Computed values

Compound; Theory; Remark; Em of the Y–vacancy complex on Ru sites [eV]
Y diffusion in bulk hcp Ru; DFT-r2SCAN; this method missed its lab check; 2.34